Computed values

Calculations on hydrogen transfer from adsorbed SiHN(CH2CH(CH3)(O))(CH3)2 to the Ni(111) surface leaving adsorbed SiN(CH2CH(CH3)(O))(CH3)2 with RPBE//rev-vdW-DF2 yield an energy barrier for the surface reaction from the adsorbed initial state of 0.42 eV.
Calculations on the reaction AlH3(N(CH3)3)* → AlH2(N(CH3)3)* + H* on Ru(0001) precovered with 3.1 Me-amd per nm² (1.59 nm² cell, Me-amd: N,N'-dimethylacetamidinate) with rev-vdW-DF2 (remark: this method missed its lab check on clean surfaces' barriers) yield an energy barrier for the surface reaction from the adsorbed initial state of 0.16 eV and a transition-state energy relative to the gas-phase reactant of -2.08 eV.
With rev-vdW-DF2, we obtain for AlH3* → AlH2* + H* on the Al-terminated Ni2Al3(10-11) surface (remark: this method missed its lab check) an energy barrier for the surface reaction from the adsorbed initial state of 0.42 eV and a transition-state energy relative to the gas-phase reactant of -1.95 eV.
Calculations on the reaction Ir(EtCp)(CO)2* → Ir(cyclo[C(CHCH3)CHCHCHCH])(CO)2* + H* on Ir(111) precovered with 1.9 (EtCp) per nm² (1.61 nm² cell) with optB88-vdW//rev-vdW-DF2 (remark: the same calculation in rev-vdW-DF2 missed its lab check on clean surfaces' barriers; an adsorbate's ring lies on the surface, and has nearly left its metal) yield an energy barrier for the surface reaction from the adsorbed initial state of 0.45 eV.
Calculations on the dissociation of adsorbed MoCl5 into adsorbed MoCl4 and Cl on H-precovered Mo(321) (10.8 H atoms per nm²) (1.11 nm² cell) with RPBE//rev-vdW-DF2 (remark: it may split as it lands; the saddle has no imaginary mode on a rigid slab; the layer rearranges into a higher form than its reference, and a lower one may exist; further bonds break past the saddle) yield an energy barrier for the surface reaction from the adsorbed initial state of 0.24 eV.
With r2SCAN+rVV10//rev-vdW-DF2, we obtain for the reaction CH3N(CH3)CH2C(CH3)O* → CH3N(CH3)CH2C(CH2)O* + H* on Ni/Si-terminated NiSi(010) (axes b < a < c) (remark: the same calculation in rev-vdW-DF2 missed its lab check) an energy barrier for the surface reaction from the adsorbed initial state of 1.36 eV and a transition-state energy relative to the gas-phase reactant of -2.03 eV.
With r2SCAN+rVV10//rev-vdW-DF2, we obtain for SiCl3CH3* → SiCl2CH3* + Cl* on the Si/Ti-terminated C54-TiSi2(131) surface (lattice parameters a < b < c) (remark: the same calculation in rev-vdW-DF2 missed its lab check) an energy barrier for the surface reaction from the adsorbed initial state of 0.36 eV and a transition-state energy relative to the gas-phase reactant of -0.64 eV.
With optB88-vdW//rev-vdW-DF2, we obtain for Si2H6* → SiH3SiH2* + H* on Cl-precovered, Si-terminated NiSi2(111) (9.5 Cl/nm²) (1.15 nm² cell) (remark: the same calculation in rev-vdW-DF2 missed its lab check on clean surfaces' barriers; the surface itself rearranges; the layer rearranges into a higher form than its reference, and a lower one may exist) an energy barrier for the surface reaction from the adsorbed initial state of 1.65 eV, a transition-state energy relative to the separately adsorbed products of 1.04 eV and a transition-state energy relative to the gas-phase reactant of 1.27 eV.
Calculations on the SiH3Cl* → SiH3* + Cl* step on Ni-terminated δ-Ni2Si(100), indexed with b < a < c, at an Si precoverage of 13.4 nm⁻² (1.05 nm² cell) with r2SCAN+rVV10//rev-vdW-DF2 (remark: the same calculation in rev-vdW-DF2 missed its lab check on clean surfaces' barriers) yield an energy barrier for the surface reaction from the adsorbed initial state of 0.58 eV and a transition-state energy relative to the gas-phase reactant of 0.18 eV.
With rev-vdW-DF2, we obtain for Ta(CH3)3Cl2* → Ta(CH2)(CH3)2Cl2* + H* on I-precovered, Si-terminated TaSi2(10-12) (6.5 I/nm²) (1.53 nm² cell) (remark: this method missed its lab check on clean surfaces' barriers; the surface itself rearranges; an adsorbed state may be short-lived; the layer rearranges into a higher form than its reference, and a lower one may exist; the search may have missed a lower arrangement of the layer) an energy barrier for the surface reaction from the adsorbed initial state of 2.26 eV.
Calculations on the reaction Sc(N(CH3)2)3* → Sc(N(CH3)2)2* + N(CH3)2* on Al/Sc-terminated Al3Sc(111) precovered with 15.3 Al per nm² (2.03 nm² cell) with rev-vdW-DF2 (remark: this method missed its lab check on clean surfaces' barriers; the surface itself rearranges; an adsorbed state may be short-lived; only an estimate, as no saddle converged) yield an energy barrier for the surface reaction from the adsorbed initial state of 1.01 eV.
Calculations on the dissociation of adsorbed hfac into CF3C(O)CC(CF3)O* and H* on Rh(100) (hfac: hexafluoroacetylacetonate) with rev-vdW-DF2 (remark: this method missed its lab check) yield an energy barrier for the surface reaction from the adsorbed initial state of 0.57 eV.
With optB88-vdW//rev-vdW-DF2, we obtain for the dissociation step *Al(C2H5)F2 → *AlF2 + *C2H5 on the (110) facet of RuAl terminated by both Al and Ru (remark: the same calculation in rev-vdW-DF2 missed its lab check) an energy barrier for the surface reaction from the adsorbed initial state of 0.03 eV and a transition-state energy relative to the gas-phase reactant of -1.76 eV.
With optB88-vdW//rev-vdW-DF2, we obtain for the reaction RuCl2(CO)3* → RuCl2(CO)2* + CO* on Ru/Si-terminated CsCl-type RuSi(110) precovered with 6.2 CH3 per nm² (0.97 nm² cell) (remark: the same calculation in rev-vdW-DF2 missed its lab check on clean surfaces' barriers; the surface itself rearranges; the layer rearranges into a higher form than its reference, and a lower one may exist; an adsorbed state may be short-lived) an energy barrier for the surface reaction from the adsorbed initial state of 0.60 eV.
With r2SCAN+rVV10//rev-vdW-DF2, we obtain for the reaction Ni(dmap)* → Ni* + dmap* on Al-terminated NiAl(100) (dmap: 1-dimethylamino-2-propoxide) (remark: the same calculation in rev-vdW-DF2 missed its lab check) an energy barrier for the surface reaction from the adsorbed initial state of 0.75 eV.
Calculations on SiHCl3(ads) → SiCl3(ads) + H(ads) on Ti5Si3(0001) with mixed Si/Ti termination with r2SCAN+rVV10//rev-vdW-DF2 (remark: the same calculation in rev-vdW-DF2 missed its lab check; run without spin, with rev-vdW-DF2's change with spin added; the program warned about an electronic state; it probably has a faster way to split) yield an energy barrier for the surface reaction from the adsorbed initial state of 0.30 eV and a transition-state energy relative to the gas-phase reactant of -2.38 eV.
Calculations on the reaction C2H2* → CHC* + H* on Si-terminated HfSi(210) (axes b < c < a) with r2SCAN+rVV10//rev-vdW-DF2 (remark: the same calculation in rev-vdW-DF2 missed its lab check; the barrier may be too low, as DFT didn't follow the whole path) yield an energy barrier for the surface reaction from the adsorbed initial state of 1.44 eV and a transition-state energy relative to the gas-phase reactant of -1.13 eV.
Calculations on the reaction NO* → N* + O* on Al/Cu-terminated θ-CuAl2(101) with RPBE//rev-vdW-DF2 yield an energy barrier for the surface reaction from the adsorbed initial state of 0.07 eV.
With rev-vdW-DF2, we obtain for *PH2 → *PH + *H over Pt(111) (remark: this method missed its lab check) an energy barrier for the surface reaction from the adsorbed initial state of 0.20 eV.
Calculations on the reaction TiO(CH3CH(CH3)O)* → Ti(CH3CH(CH3)O)* + O* on N/Ti-terminated TiN(100) with optB88-vdW//rev-vdW-DF2 (remark: the same calculation in rev-vdW-DF2 missed its lab check) yield an energy barrier for the surface reaction from the adsorbed initial state of 2.70 eV.
With r2SCAN+rVV10//rev-vdW-DF2, we obtain for the reaction SiH3CH3* → SiH2CH3* + H* on Si-terminated PtSi(011) (axes b < a < c) precovered with 7.6 F per nm² (1.58 nm² cell) (remark: the same calculation in rev-vdW-DF2 missed its lab check on clean surfaces' barriers; the surface itself rearranges; the layer rearranges into a lower form than its reference; it may split as it lands; the layer has a lower arrangement that the search missed; the saddle has no imaginary mode on a rigid slab; counts from the reactant's rearranged layer; the top may be too high, as its layer is in a higher form than the reactant's; may include a further rebuilding of the surface) an energy barrier for the surface reaction from the adsorbed initial state of 0.69 eV.
Calculations on the reaction Zr(CH3O)(MeCp)(CH3)* → Zr(MeCp)(CH3)* + CH3O* on Si-terminated ZrSi2(021) (axes c < a < b) with rev-vdW-DF2 (remark: this method missed its lab check) yield an energy barrier for the surface reaction from the adsorbed initial state of 0.74 eV.
With optB88-vdW//rev-vdW-DF2, we obtain for SiFN(CH3)2(ads) → SiN(CH3)2(ads) + F(ads) on CoSi2(110) with mixed Co/Si termination (remark: the same calculation in rev-vdW-DF2 missed its lab check; the surface itself rearranges) an energy barrier for the surface reaction from the adsorbed initial state of 0.82 eV.
Calculations on H2(ads) → 2 H(ads) on Al-terminated Al3Ta(110), I precoverage 6.5 nm⁻² (1.4 nm² cell) with r2SCAN+rVV10//rev-vdW-DF2 (remark: the same calculation in rev-vdW-DF2 missed its lab check on clean surfaces' barriers; the layer has a lower arrangement that the search missed; the layer rearranges into a higher form than its reference, and a lower one may exist; the saddle is mainly another motion than the bond's breaking) yield an energy barrier for the surface reaction from the adsorbed initial state of 0.86 eV and a transition-state energy relative to the gas-phase reactant of 0.82 eV.
With rev-vdW-DF2, we obtain for the reaction TaCpN* → Ta(Cp)* + N* on N-terminated ε-TaN(10-11) (remark: this method missed its lab check; the saddle has no imaginary mode on a rigid slab) an energy barrier for the surface reaction from the adsorbed initial state of 1.06 eV.
With optB88-vdW//rev-vdW-DF2, we obtain for the reaction AlCl* → Al* + Cl* on Al/Rh-terminated RhAl(110) precovered with 5.9 Cl per nm² (1.01 nm² cell) (remark: the same calculation in rev-vdW-DF2 missed its lab check on clean surfaces' barriers; an adsorbed state may be short-lived; only an estimate, as no saddle converged) an energy barrier for the surface reaction from the adsorbed initial state of 1.39 eV and a transition-state energy relative to the separately adsorbed products of 0.09 eV.
With optB88-vdW//rev-vdW-DF2, we obtain for the elementary step CH3NH2* → CH3* + NH2* over Mo/Si-terminated MoSi2(110) (tetragonal phase) (remark: the same calculation in rev-vdW-DF2 missed its lab check) an energy barrier for the surface reaction from the adsorbed initial state of 2.28 eV and a transition-state energy relative to the gas-phase reactant of 0.90 eV.
With RPBE//rev-vdW-DF2, we obtain for the reaction Al(CH3)3* → Al(CH3)2* + CH3* on Al/Cu-terminated η2-CuAl(001) (axes b < c < a) an energy barrier for the surface reaction from the adsorbed initial state of 0.04 eV and a transition-state energy relative to the gas-phase reactant of -0.33 eV.
With RPBE//rev-vdW-DF2, we obtain for the reaction SiH3Cl* → SiH2Cl* + H* on Si-terminated MnP-type RhSi(011) (axes b < a < c) precovered with 4.4 PF3 per nm² (1.58 nm² cell) (remark: an adsorbed state may be short-lived; the reactant is unbound in this method, so this means little) an energy barrier for the surface reaction from the adsorbed initial state of 0.72 eV.
With optB88-vdW//rev-vdW-DF2, we obtain for the reaction Zr(MeCp)* → Zr(cyclo[C(CH3)CHCCHCH])* + H* on Al-terminated D023-ZrAl3(110) (remark: the same calculation in rev-vdW-DF2 missed its lab check) an energy barrier for the surface reaction from the adsorbed initial state of 1.86 eV.